Compound & Symmetry & System & Method & Result \\
\hline
tungsten diselenide & - & two-dimensional structure, under +1% of biaxial strain in its plane & DFT (PBE) & unit-cell parameter a 3.355 Å; thickness between the outermost atoms 3.333 Å \\
Ti$_{2}$TaNbCo$_{12}$ intermetallic & I4/mmm, tetragonal & - & SevenNet-0 (machine-learned potential) & bulk modulus B$_{0}$ 195 GPa \\
YScGaAl$_{3}$N$_{6}$ & C2, monoclinic & - & DFT (PBE) & hole effective mass (harmonic mean over directions) 0.491 m0; alloy formation enthalpy from the C2/m parent compounds ScGa$_{2}$Al$_{3}$N$_{6}$ and Y$_{2}$ScAl$_{3}$N$_{6}$ 8.475 meV atom⁻¹; frequency of the highest optical mode at Γ in the computed cell 684.2 cm-1 \\
Y$_{3}$Au$_{3}$Sb$_{4}$ (yttrium gold antimonide) & I-43d, cubic & Hg$_{\mathrm{Au}}$ defect, 16.7% Hg & DFT (r2SCAN) & unit-cell parameter a 9.958 Å; average distance from the impurity site to the 8 nearest atoms 2.997 Å; atomic volume change ΔΩ/Ω$_{0}$ 1.600 % \\